Calculated properties

## Ge3C2 (110) in Imm2, orthorhombic, t_film = 4.9 Å
SevenNet-l3i5 (machine-learned potential) results
surface formation energy: 1.31 J/m2

## Ti3TaMo8 (001) in Immm, orthorhombic, t_film = 4.8 Å
DFT-PBEsol results
surface formation energy: 3.86 J/m2

## V7Ru5 (010) in Cmmm, orthorhombic, t_film = 12.6 Å
PET-MAD-S 1.6 (machine-learned potential) results
surface formation energy: 2.49 J/m2

## WInO4 (010) in Cmmm, orthorhombic, t_film = 10.5 Å
DFT-r2SCAN results
surface formation energy: 0.86 J/m2

## ScAgGa (10-10) in P-62m, hexagonal, t_film = 12.8 Å
r²SCAN+D3(BJ) results
surface formation energy: 1.74 J/m2

## ULa2O6 (11-20) in P-3m1, trigonal, t_film = 7.8 Å
SevenNet-0 (machine-learned potential) results
surface formation energy: 0.73 J/m2

## NdSeF (100) in P4/nmm, tetragonal, t_film = 4.0 Å
PET-OMat-S (machine-learned potential) results
surface formation energy: 0.38 J/m2

## Rh2Ga2Ge (10-10) in P-3m1, trigonal, t_film = 10.7 Å
AM05 results
remark: doubtful: it includes the strain energy of another functional's geometry
surface formation energy: 1.65 J/m2

## VHfTaC3 (110) in I4mm, tetragonal, t_film = 6.6 Å
HSE03 results
remark: doubtful: it includes the strain energy of another functional's geometry
surface formation energy: 1.33 J/m2

## VIr2 (001) in I41/amd, tetragonal, t_film = 11.5 Å
PET-OMat-S (machine-learned potential) results
surface formation energy: 3.18 J/m2

## SnSe3 (100) in P21/m, monoclinic, t_film = 11.2 Å
rev-vdW-DF2 results
remark: doubtful: it includes the strain energy of another functional's geometry
surface formation energy: 0.30 J/m2

## FePdNi in I4mm, (100) surface, 6.5 Å film
DFT-r2SCAN results
remark: doubtful: it includes the strain energy of another functional's geometry
surface formation energy: 2.08 J/m2

## Zr2CoGe (110) in P21/m, monoclinic, t_film = 9.0 Å
DFT-PBEsol results
surface formation energy: 2.22 J/m2

## NbMo4 (100) in I4/m, tetragonal, t_film = 7.1 Å
DFT-PBEsol results
surface formation energy: 3.39 J/m2

## BaMgPF (100) in P4/nmm, tetragonal, t_film = 8.6 Å
DFT-PBEsol results
surface formation energy: 0.83 J/m2

## Sc3Pd2 (100) in P4/mbm, tetragonal, t_film = 3.6 Å
PET-MAD-S 1.6 (machine-learned potential) results
surface formation energy: 1.51 J/m2

## BaRhPtIn2 (100) in P4/nmm, tetragonal, t_film = 7.0 Å
r²SCAN+SOC results
remark: doubtful: it includes the strain energy of another functional's geometry
surface formation energy: 0.90 J/m2

## Cu2Si (10-10) in P-62m, hexagonal, t_film = 9.9 Å
PET-MAD-S 1.6 (machine-learned potential) results
surface formation energy: 1.25 J/m2

## Sc2Pt4AlSi (010) in Amm2, orthorhombic, t_film = 5.3 Å
DFT-HSE06 results
remark: doubtful: it includes the strain energy of another functional's geometry
surface formation energy: 1.93 J/m2

## SnTaNbO6 (010) in Cm, monoclinic, t_film = 3.8 Å
DFT (LDA) results
remark: doubtful: it includes the strain energy of another functional's geometry
surface formation energy: 0.73 J/m2

## SrCuO2 (100) in Cmcm, orthorhombic, t_film = 3.6 Å
HISS results
remark: doubtful: it includes the strain energy of another functional's geometry
surface formation energy: 0.80 J/m2

## CaNiGe (100) in P4/nmm, tetragonal, t_film = 10.3 Å
DFT (LDA) results
remark: doubtful: it includes the strain energy of another functional's geometry
surface formation energy: 1.13 J/m2

## LaPdGeN (100) in P4/nmm, tetragonal, t_film = 7.9 Å
vdW-DF-cx results
remark: doubtful: it includes the strain energy of another functional's geometry
surface formation energy: 1.31 J/m2

## Ba2As (100) in I4/mmm, tetragonal, t_film = 9.8 Å
DFT-PBEsol results
surface formation energy: 0.32 J/m2

## Ba2PtNi (11-20) in R3m, rhombohedral, t_film = 6.5 Å
DFT (LDA) results
remark: doubtful: it includes the strain energy of another functional's geometry
surface formation energy: 0.94 J/m2

## MgYPd4Sn2 (11-20) in R-3m, rhombohedral, t_film = 11.5 Å
PET-OMAD-S (machine-learned potential) results
surface formation energy: 0.96 J/m2

## TaCu2 (11-20) in P6/mmm, hexagonal, t_film = 10.5 Å
vdW-DF3-opt1 results
remark: doubtful: it includes the strain energy of another functional's geometry
surface formation energy: 2.55 J/m2

## TaNb3C2 (100) in Pmn21, orthorhombic, t_film = 9.2 Å
r²SCAN+rVV10 results
surface formation energy: 3.65 J/m2

## MnFe3Co (010) in Cm, monoclinic, t_film = 3.9 Å
MEAM (force field) results
surface formation energy: 2.05 J/m2

## ZnGa4As4S (11-20) in R3m, rhombohedral, t_film = 7.9 Å
mBEEF results
remark: doubtful: it includes the strain energy of another functional's geometry
surface formation energy: 0.61 J/m2

## Zr3S (110) in I-4, tetragonal, t_film = 15.2 Å
DFT (LDA) results
remark: doubtful: it includes the strain energy of another functional's geometry
surface formation energy: 1.78 J/m2

## Y3ZnN (100) in Cmcm, orthorhombic, t_film = 3.5 Å
DFT-HSE06 results
remark: doubtful: it includes the strain energy of another functional's geometry
surface formation energy: 1.00 J/m2